Simulation summary

PtPdNi2Ge4 in Pm, +2% biaxial strain in the (001) plane, other dimensions held by PBEsol => ΔE vs. the undeformed cell 11.80 meV atom⁻¹, ⟨σ∥⟩ (tension positive) 6.230 GPa
PtS2 in P-3m1, +0.8% biaxial strain in the (0001) plane by GFN1-xTB (tight binding) => ΔE vs. the undeformed cell 0.347 meV atom⁻¹, ⟨σ∥⟩ (tension positive) 0.336 GPa
La2Au2GeIn in P3m1, +3% [1-100] uniaxial strain by PET-OMat-S (machine-learned potential) => ΔE vs. the undeformed cell 2.993 meV atom⁻¹, uniaxial stress (tension positive) 1.322 GPa
Co5Pd in P-3m1, -0.8% [1-100] uniaxial strain by EAM (force field) => ΔE vs. the undeformed cell 0.352 meV atom⁻¹, uniaxial stress (tension positive) -1.181 GPa
CdZn4Se5 in I-4m2, +2.4% isotropic strain within the (001) plane by Stillinger-Weber (force field) => ΔE vs. the undeformed cell 8.779 meV atom⁻¹, ⟨σ∥⟩ (tension positive) 2.447 GPa
Pb2TiSnO6 in P4mm, -3.6% uniaxial strain along [001] by MACE-MPA-0 (machine-learned potential) => ΔE vs. the undeformed cell 3.655 meV atom⁻¹, uniaxial stress (tension positive) -2.803 GPa
calcium metaniobate in P4_2/mnm, -2.4% isotropic strain within the (001) plane by r2SCAN (remark: doubtful) => ΔE vs. the undeformed cell 15.75 meV atom⁻¹
titanium dioxide(B), +3.6% strain along [001], no Poisson relaxation by Buckingham (force field) => ΔE vs. the undeformed cell 15.13 meV atom⁻¹, uniaxial stress (tension positive) 10.67 GPa
CaCo2O4 in Pnma, -0.5% uniaxial strain along [100] by r2SCAN => ΔE vs. the undeformed cell 0.267 meV atom⁻¹, uniaxial stress (tension positive) -1.553 GPa
HgMnS2 in Cm, -2.4% (001) biaxial strain, out-of-plane dimension fixed by MACE-MPA-0 (machine-learned potential) (remark: doubtful) => ΔE vs. the undeformed cell 9.120 meV atom⁻¹, ⟨σ∥⟩ (tension positive) -2.533 GPa
Cu2InAlO4 in C2/m, -0.5% isotropic strain within the (010) plane by PBEsol => ΔE vs. the undeformed cell 0.763 meV atom⁻¹, ⟨σ∥⟩ (tension positive) -1.848 GPa
Ga2AlBP4 in Pm, -3% biaxial strain in the (001) plane by PBEsol => ΔE vs. the undeformed cell 22.83 meV atom⁻¹, ⟨σ∥⟩ (tension positive) -7.051 GPa
W2Mo2Te5SSe2 in Cm, +2.4% (100) biaxial strain, out-of-plane dimension fixed by r²SCAN+rVV10 (remark: doubtful) => ΔE vs. the undeformed cell 15.24 meV atom⁻¹
B2NP in P3m1, +1% uniaxial strain along [1-100] by BLYP => ΔE vs. the undeformed cell 0.849 meV atom⁻¹, uniaxial stress (tension positive) 3.065 GPa
RuWO5 in Amm2, +2.25% biaxial strain in the (010) plane by CHGNet 0.3.0 (machine-learned potential) => ΔE vs. the undeformed cell 13.16 meV atom⁻¹, ⟨σ∥⟩ (tension positive) 6.752 GPa
GaScAl2O6 in R3, +2% (0001) biaxial strain, out-of-plane dimension fixed by PBEsol => ΔE vs. the undeformed cell 12.30 meV atom⁻¹, ⟨σ∥⟩ (tension positive) 10.45 GPa
CoCu in P-6m2, -1% uniaxial strain along [11-20] by CHGNet 0.3.0 (machine-learned potential) => ΔE vs. the undeformed cell 0.431 meV atom⁻¹, uniaxial stress (tension positive) -1.252 GPa
InNbS2Se2 in Pm, +1.5% [001] uniaxial strain by rev-vdW-DF2 => ΔE vs. the undeformed cell 0.767 meV atom⁻¹, uniaxial stress (tension positive) 0.794 GPa
HZO in Pmmn, +1% [010] uniaxial strain by PBE => ΔE vs. the undeformed cell 0.702 meV atom⁻¹, uniaxial stress (tension positive) 2.082 GPa
Ti2S3Se, sheet, uniaxial strain εxx = -1%, x ∥ shortest lattice vector by LDA => ΔE vs. the undeformed cell 1.003 meV atom⁻¹, σ2D (uniaxial, tensile positive) -0.752 N/m
Ge4SSe3 in Pm, -0.5% isotropic strain within the (001) plane by rev-vdW-DF2 => ΔE vs. the undeformed cell 0.423 meV atom⁻¹, ⟨σ∥⟩ (tension positive) -0.497 GPa
Hf2SSe3, sheet, isotropic in-plane strain of +3% by CHGNet 0.3.0 (machine-learned potential) => ΔE vs. the undeformed cell 7.498 meV atom⁻¹, mean normal membrane stress (tension positive) 1.033 N/m
Zn2BiNbN4 in Pm, +1.5% isotropic strain within the (010) plane by PET-OMAD-S (machine-learned potential) => ΔE vs. the undeformed cell 4.372 meV atom⁻¹, ⟨σ∥⟩ (tension positive) 3.502 GPa
Ge3Sn in P-4m2, -2.4% [110] uniaxial strain by PET-OMAD-S (machine-learned potential) => ΔE vs. the undeformed cell 2.446 meV atom⁻¹, uniaxial stress (tension positive) -1.229 GPa
Ge7Si in P3m1, +1% biaxial strain in the (0001) plane by GFN1-xTB (tight binding) => ΔE vs. the undeformed cell 2.097 meV atom⁻¹, ⟨σ∥⟩ (tension positive) 1.368 GPa
Al2PAs in P-4m2, -1% uniaxial strain along [110] by PBEsol => ΔE vs. the undeformed cell 0.534 meV atom⁻¹, uniaxial stress (tension positive) -0.751 GPa
Li2MgMn3O8 in R-3m, -2.4% isotropic strain within the (0001) plane by CHGNet 0.3.0 (machine-learned potential) => ΔE vs. the undeformed cell 8.401 meV atom⁻¹, ⟨σ∥⟩ (tension positive) -5.662 GPa
GeSi3C3Sn in P3m1, +1.5% biaxial strain in the (0001) plane by PBEsol (remark: doubtful) => ΔE vs. the undeformed cell 4.908 meV atom⁻¹
B1 lanthanum arsenide, +1% strain along [111], no Poisson relaxation by revPBE+D3(BJ) => ΔE vs. the undeformed cell 0.979 meV atom⁻¹, uniaxial stress (tension positive) 1.110 GPa
In2GaAlO6 in Cm, +3% biaxial strain in the (001) plane, other dimensions held by LDA => ΔE vs. the undeformed cell 17.53 meV atom⁻¹, ⟨σ∥⟩ (tension positive) 7.916 GPa
C15 YIr2 in Fd-3m, +0.5% biaxial strain in the (001) plane by PET-MAD-S 1.6 (machine-learned potential) => ΔE vs. the undeformed cell 0.600 meV atom⁻¹, ⟨σ∥⟩ (tension positive) 1.079 GPa
zinc-blende cadmium selenide, -3% [001] uniaxial strain by PET-OMat-S (machine-learned potential) => ΔE vs. the undeformed cell 1.956 meV atom⁻¹, uniaxial stress (tension positive) -0.704 GPa